We ran GGA-PBEsol on Cr3 K1 O8 (C2/m) (ε_[001] = -1%, uniaxial) and found that its total magnetic moment per atom is 0.2 Bohr magnetons per atom.